Calculated properties

1. NbW2Mo3 (Cmmm), (010) surface, 19.0 Å film: HSE06 density of states within about 0.2 eV of the Fermi energy 0.632 states/eV per atom
2. ordered Ga0.75Al0.25P0.5Sb0.5 (Cmm2), B substituting for Ga (BGa) (site 2 of 2), 1 in 12: r2SCAN unit-cell parameter a 8.123 Å, b lattice parameter 8.100 Å, length of lattice vector c 5.759 Å, ⟨d_NN⟩ (dopant site, 4-fold coordination) 2.204 Å, relative change in volume per atom -2.931 %
3. Hf9In2Ga25 (C2/m), close pair: HSE03 (remark: doubtful: it includes the strain energy of another functional's geometry) pair interaction energy (negative = attractive) -0.008 eV
4. ScZr3Cu4 (P4/mmm), (110) surface, 6.8 Å film: optB88-vdW work function φ 3.88 eV
5. W2B (I4/mcm), Nb substituting for W (NbW), 1 in 16: r2SCAN+SOC density of states within about 0.4 eV of the Fermi energy 0.484 states/eV per atom
6. Cu3AsS4 (P-43m), N substituting for S (NS), 1 in 16: r2SCAN density of states within about 0.4 eV of the Fermi energy 0.412 states/eV per atom
7. In2SnTeO8 (Cmmm), (010) surface, 10.5 Å film: HISS+SOC computed energy gap 3.63 eV
8. Rh3Sn4, (100) film, about 12 Å thick: r2SCAN work function φ 4.29 eV
9. Sc4C2SbTe (P-6m2), neutral Te-on-Sc antisite (site 1 of 2), 32-atom cell, from the pure elements: PBEsol formation enthalpy 3.94 eV
10. BaRuIrAs2, thin (100)-oriented layer, about 8 Å thick: r2SCAN density of states within about 0.2 eV of the Fermi energy 0.554 states/eV per atom
11. Y8CoIn3 (P63mc), neutral O interstitial defect (O_i), 24-atom cell, from the pure elements: PBEsol formation enthalpy -4.14 eV
12. Sc4Ir7Ge6 (Im-3m), Ag substituting for Ir (AgIr) (6-fold site), 14.3% Ag: M06-SX density of states within about 0.4 eV of the Fermi energy 0.262 states/eV per atom